First-principles data

r2SCAN ΔSCF on r2SCAN+rVV10 geometries predicts that a surface Al atom (bonded to 3 O, and to S of the adsorbate; 0.5 Å above the adsorbate-free surface's top heavy atom) beside intact adsorbed COS on bare α-Al2O3(0001) (coverage 0.73 per nm²) (remark: its lab check passed, but had no case like this; its calibration, in a metal, may not carry over) has an Al 2p3/2 core-level binding energy (CLBE, from the surface's pre-adsorption vacuum level, aligned to one measured peak) of 79.18 eV.